Calculated properties

GGA-PBEsol gives trigonal Ga₄PSb₃ (space group P3m1, trigonal) (at the lattice parameters of In₄PSb₃) a computed VBM–CBM gap of 0.00 eV.
rev-vdW-DF2 gives orthorhombic NaAgO (space group Cmme, orthorhombic) a computed VBM–CBM gap of 0.96 eV.
rVV10 predicts that Sr2H4SeS3 (space group Cm) (-3% uniaxial strain along [001], other dimensions held) has a computed VBM–CBM gap of 2.89 eV.
r²SCAN gives orthorhombic Ti₃RuCN (space group Imm2, orthorhombic) a computed VBM–CBM gap of 0.00 eV.
GGA-PBEsol gives MnPt2Ni2 (space group C2/m) (remark: not the ground state) a computed VBM–CBM gap of 0.00 eV.
LDA gives Ca4MgTe5 (space group Immm) (+2% biaxial strain in the (001) plane, other dimensions held) a computed VBM–CBM gap of 1.57 eV.
GGA-PBEsol gives trigonal Sc₅FeSe₆ (space group P-31m, trigonal) (at the lattice parameters of Sc₅FeTe₆) a computed VBM–CBM gap of 0.00 eV.
HSE gives orthorhombic Ir₆Cu₃Mg₂Zn (space group Cmm2, orthorhombic) a computed VBM–CBM gap of 0.00 eV.
r2SCAN+rVV10 predicts that monoclinic TiCr₅ (space group C2/m, monoclinic) (at the lattice parameters of TiV₅) has a computed VBM–CBM gap of 0.00 eV.
HSE predicts that rhombohedral ZnSiO₃ (space group R32, rhombohedral) has a computed VBM–CBM gap of 5.31 eV.
N12 gives tetragonal Sr₃Sc₂O₅Te (space group P4/mmm, tetragonal) a computed VBM–CBM gap of 2.19 eV.
revPBE0 gives ScGaAlN3 (space group Imm2) (-1.5% uniaxial strain along [010]) a computed VBM–CBM gap of 3.69 eV.
HSE gives cubic MgNbIrNi (space group F-43m, cubic) a computed VBM–CBM gap of 0.00 eV.
HSEsol predicts that orthorhombic TaMnIrRh (space group Pmmm, orthorhombic) (remark: doubtful: it relaxed to a cell whose proportions differ from the given one's by over 8%) has a computed VBM–CBM gap of 0.00 eV.
HSE gives Co3MoN4 (space group Pmn21) a computed VBM–CBM gap of 0.00 eV.
AM05 predicts that orthorhombic Sr₂CdO₃ (space group Imm2, orthorhombic) (+2.4% isotropic strain within the (001) plane) has a computed VBM–CBM gap of 1.43 eV.
HISS gives monoclinic Ca₃Cd₆BiSb₂ (space group C2/m, monoclinic) a computed VBM–CBM gap of 0.00 eV.
r2SCAN+rVV10 predicts that InVO₄-V has a computed VBM–CBM gap of 1.99 eV.
vdW-DF2 gives NbF4 (space group P21/c) (on the lattice of VF4) a computed VBM–CBM gap of 0.00 eV.
HSE predicts that hexagonal NbPdGe (space group P-6m2, hexagonal) (at the lattice parameters of HfPdGe) has a computed VBM–CBM gap of 0.00 eV.
HSE predicts that tetragonal In₅P₄As (space group I-4m2, tetragonal) has a computed VBM–CBM gap of 1.15 eV.
mTASK predicts that TiNb5W2Al4 (space group I4mm) has a computed VBM–CBM gap of 0.00 eV.
DD-RSH-CAM predicts that monoclinic LiCuGa₂Se₂S₂ (space group C2, monoclinic) (+2.4% isotropic strain within the (010) plane) has a computed VBM–CBM gap of 3.05 eV.
r2SCAN0 gives post-perovskite CaSnO₃ (uniaxial strain ε = -1% along [100]) a computed VBM–CBM gap of 5.61 eV. Experiment gives unstrained CaSnO3 (orthorhombic perovskite, Pnma) a band gap of 4.4 eV.
LDA (VWN) predicts that SrAuH3 (space group R3m) (on the lattice of BaAuH3) has a computed VBM–CBM gap of 0.93 eV.
HISS gives trigonal BaCdO₂ (space group P3₁21, trigonal) a computed VBM–CBM gap of 3.66 eV.
optB88-vdW predicts that rhombohedral Rb₂LuGaBr₆ (space group R-3, rhombohedral) has a computed VBM–CBM gap of 3.35 eV.
DD-RSH-CAM gives rhombohedral TlBiSTe (space group R3m, rhombohedral) (at the lattice parameters of KBiSTe) a computed VBM–CBM gap of 0.92 eV.
vdW-DF gives cubic Ni₄SnSiO₈ (space group F-43m, cubic) a computed VBM–CBM gap of 0.76 eV.
LDA gives rhombohedral InB₄NP₄ (space group R3m, rhombohedral) (at the lattice parameters of InB₄NAs₄) a computed VBM–CBM gap of 0.56 eV.
DD-r2SCANH predicts that tetragonal K₂TlInCl₈ (space group I-4, tetragonal) (at p = 2 GPa) has a computed VBM–CBM gap of 5.71 eV.
vdW-DF2 predicts that Ca2SF2 (space group P-3m1) (+4.5% shear strain between [0001] and [1-100]) has a computed VBM–CBM gap of 3.22 eV.